First-principles data

[r²SCAN ΔSCF on r²SCAN+rVV10 geometries] bare Rh(111), surface Rh atom (bonded to 9 Rh, and to N of the adsorbate; 0.1 Å above the adsorbate-free surface's top heavy atom; one of 3 alike) beside intact adsorbed NH, coverage 1.01 per nm²: EB(Rh 3d5/2) (EF = 0, calibrated to one experimental line) = 307.14 eV, Rh 3d5/2 binding energy shift relative to the substrate peak = -0.08 eV, initial-state term of ΔEB(Rh 3d5/2) relative to the substrate line = -0.22 eV, ΔBE_final(Rh 3d5/2) vs. substrate peak = 0.14 eV